Simulation summary

Pb4Sn4S2Te3Se3 (space group P2/m)
functional: revTPSS
remark: doubtful: it includes the strain energy of another functional's geometry
ΔH_mix relative to Pb₂Sn₂SSe₃ (R-3m) and Pb₂Sn₂STe₃ (R-3m): 20.93 meV atom⁻¹

ordered PbSnS₀.₅Te₀.₂₅Se₁.₂₅ (space group Pm)
functional: HSE06 hybrid DFT
remark: doubtful: it includes the strain energy of another functional's geometry
ΔH_mix relative to Pb₂Sn₂SSe₃ (R-3m) and Pb₂Sn₂STe₃ (R-3m): -1.719 meV atom⁻¹